Within PET-OMat-S (machine-learned potential), Mg2ScVO6 in Cc is found to have a wavenumber of the lowest-lying optical phonon at the Brillouin zone centre (negative if imaginary) of 83.06 cm⁻¹.

Within SevenNet-l3i5 (machine-learned potential), Cd$_2$TiSiO$_6$ in #123 is found to have a wavenumber of the lowest-lying optical phonon at the Brillouin zone centre (negative if imaginary) of -237.1 cm⁻¹.

Within GGA-PBE, RuTe2 in Pa-3 (+3% biaxial strain in the (001) plane) is found to have a wavenumber of the lowest-lying optical phonon at the Brillouin zone centre (negative if imaginary) of 92.70 cm⁻¹.

Within DFT-LDA, boron nitride in #42 ((010) in-plane biaxial strain of -1.5%) is found to have a wavenumber of the lowest-lying optical phonon at the Brillouin zone centre (negative if imaginary) of 743.9 cm⁻¹.

LaSc$_2$S$_4$Br in #123 (+4.5% [001]/[100] shear strain) was studied in r²SCAN, where its wavenumber of the lowest-lying optical phonon at the Brillouin zone centre (negative if imaginary) equals 25.42 cm⁻¹.

ordered Mo$_{0.5}$W$_{0.5}$S$_2$ in #187 was studied in PBE+D3(BJ), where its wavenumber of the lowest-lying optical phonon at the Brillouin zone centre (negative if imaginary) equals 33.84 cm⁻¹.

Within GGA-PBE, CaZn$_2$Sb$_2$ (calcium zinc antimonide) in #164 is found to have a wavenumber of the lowest-lying optical phonon at the Brillouin zone centre (negative if imaginary) of 57.32 cm⁻¹.

Within SevenNet-l3i5 (machine-learned potential), the Li-Au compound LiAu$_2$ in #164 ((0001) in-plane biaxial strain of +3.6%) is found to have a wavenumber of the lowest-lying optical phonon at the Brillouin zone centre (negative if imaginary) of 47.81 cm⁻¹.

Within PBE+D3(BJ), ordered Sn$_{0.5}$Ge$_{0.5}$SSe in #6 (+2.4% [001] uniaxial strain) is found to have a wavenumber of the lowest-lying optical phonon at the Brillouin zone centre (negative if imaginary) of 72.33 cm⁻¹.

CdZnSe2 in P63mc (+3% biaxial strain in the (0001) plane) was studied in Stillinger-Weber (force field), where its wavenumber of the lowest-lying optical phonon at the Brillouin zone centre (negative if imaginary) equals 40.52 cm⁻¹.

Within SevenNet-0 (machine-learned potential), LaCuAl3 in I4mm is found to have a wavenumber of the lowest-lying optical phonon at the Brillouin zone centre (negative if imaginary) of 83.73 cm⁻¹.

Within GGA-PBE, ordered PdGe$_{0.5}$Si$_{0.5}$ in #11 is found to have a wavenumber of the lowest-lying optical phonon at the Brillouin zone centre (negative if imaginary) of 90.16 cm⁻¹.

alpha-nickel monosulfide (+3.6% [11-20]/[1-100] shear strain) was studied in r²SCAN, where its wavenumber of the lowest-lying optical phonon at the Brillouin zone centre (negative if imaginary) equals 85.07 cm⁻¹.

hexagonal potassium antimonide ((0001) in-plane biaxial strain of +1%) was studied in GGA-PBEsol, where its wavenumber of the lowest-lying optical phonon at the Brillouin zone centre (negative if imaginary) equals 36.30 cm⁻¹.

GeSi$_2$ in #164 (+1.2% [1-100] uniaxial strain) was studied in GFN1-xTB (tight binding), where its wavenumber of the lowest-lying optical phonon at the Brillouin zone centre (negative if imaginary) equals 60.63 cm⁻¹.

Within GGA-PBEsol, a freestanding sheet of niobium disulphide (in-plane strain: +1%, biaxial) is found to have a wavenumber of the lowest-lying optical phonon at the Brillouin zone centre (negative if imaginary) of 211.5 cm⁻¹.

Within GGA-PBE, Li$_6$BiAs (lithium bismuth arsenide) in #123 is found to have a wavenumber of the lowest-lying optical phonon at the Brillouin zone centre (negative if imaginary) of 25.04 cm⁻¹.

ordered Mn$_2$Ga$_{0.5}$Al$_{0.5}$C in #187 was studied in MACE-MPA-0 (machine-learned potential), where its wavenumber of the lowest-lying optical phonon at the Brillouin zone centre (negative if imaginary) equals 73.00 cm⁻¹.

Within BLYP, SrBi2O6 in P-31m (+3% uniaxial strain along [0001]) is found to have a wavenumber of the lowest-lying optical phonon at the Brillouin zone centre (negative if imaginary) of 70.48 cm⁻¹.

ordered Mg$_{0.5}$Zn$_{0.5}$O in #160 ((10-10) in-plane biaxial strain of -1.5%) was studied in rigid-ion Morse (force field), where its wavenumber of the lowest-lying optical phonon at the Brillouin zone centre (negative if imaginary) equals 105.0 cm⁻¹.

Within MACE-MPA-0 (machine-learned potential), Ni$_8$CN in #225 is found to have a wavenumber of the lowest-lying optical phonon at the Brillouin zone centre (negative if imaginary) of 54.38 cm⁻¹.

rhombohedral indium monoselenide (-2% [0001] uniaxial strain) was studied in SevenNet-0+D3(BJ) (machine-learned potential), where its wavenumber of the lowest-lying optical phonon at the Brillouin zone centre (negative if imaginary) equals 16.89 cm⁻¹.

Within SevenNet-0 (machine-learned potential), ordered Mg$_{0.5}$Zn$_{0.5}$F$_2$ in #65 is found to have a wavenumber of the lowest-lying optical phonon at the Brillouin zone centre (negative if imaginary) of 80.33 cm⁻¹.

the Ac-Zn-Sn compound Ac$_2$ZnSn in #225 ((001) in-plane biaxial strain of -1%) was studied in MACE-MPA-0 (machine-learned potential), where its wavenumber of the lowest-lying optical phonon at the Brillouin zone centre (negative if imaginary) equals 70.61 cm⁻¹.

Within r²SCAN, rock-salt GeC in Fm-3m (+3% biaxial strain in the (001) plane) is found to have a wavenumber of the lowest-lying optical phonon at the Brillouin zone centre (negative if imaginary) of -232.2 cm⁻¹.

Within GGA-PBEsol, Au$_4$OS in #215 is found to have a wavenumber of the lowest-lying optical phonon at the Brillouin zone centre (negative if imaginary) of 33.42 cm⁻¹.

Within GGA-PBE, Ti2MnIr in P4/mmm is found to have a wavenumber of the lowest-lying optical phonon at the Brillouin zone centre (negative if imaginary) of 161.2 cm⁻¹.

Within GFN1-xTB (tight binding), ordered Sn$_{0.25}$Si$_{0.75}$ in #42 (+3.6% [100]/[001] shear strain) is found to have a wavenumber of the lowest-lying optical phonon at the Brillouin zone centre (negative if imaginary) of 75.86 cm⁻¹.

Within SevenNet-l3i5 (machine-learned potential), YScGaN$_3$ (yttrium scandium gallium nitride) in #44 is found to have a wavenumber of the lowest-lying optical phonon at the Brillouin zone centre (negative if imaginary) of -153.5 cm⁻¹.

Within r2SCAN+rVV10, 1T-tantalum diselenide is found to have a wavenumber of the lowest-lying optical phonon at the Brillouin zone centre (negative if imaginary) of 149.6 cm⁻¹.

TiIrO$_4$ (titanium iridium oxide) in #65 (-2% [001] uniaxial strain) was studied in GGA-PBEsol, where its wavenumber of the lowest-lying optical phonon at the Brillouin zone centre (negative if imaginary) equals -98.59 cm⁻¹.

Within PET-OMat-S (machine-learned potential), SrCaMn$_2$O$_5$ (strontium calcium manganese oxide) in #47 is found to have a wavenumber of the lowest-lying optical phonon at the Brillouin zone centre (negative if imaginary) of -133.1 cm⁻¹.